crystal, symmetry, theory, result
C12H11N2O8V, "P2_1/m, No. 11", HSE06, calculated least direct gap 3.33 eV; calculated band gap with spin-orbit coupling 3.20 eV
Ba2InGaS5, "Cmc2_1, No. 36", HSE06, calculated least direct gap 2.68 eV; calculated band gap with spin-orbit coupling 2.66 eV
BaAc2MnS5, I4/mcm, HSE06, calculated least direct gap 2.79 eV; calculated band gap with spin-orbit coupling 2.57 eV
CuZnRhO4, "Imma, No. 74", HSE06, calculated least direct gap 0.05 eV